Simulation summary

We ran r²SCAN on an O vacancy with 2 N in place of 2 O beside it near the interface of amorphous Al2O3 on amorphous SiO2 (0.6 Å deep in a-Al2O3, measured from interface 1) (remark: one site in one model; shallow levels aren't counted; involves a charge at which two N have bonded as N2 or its anion; the defect moves or rebonds away from this site; includes a wider rearrangement of the stack) and found that its stable charge state at the a-Al2O3 VBM is 3 e and its stable charge state at the CBM of amorphous Al2O3 is -2 e.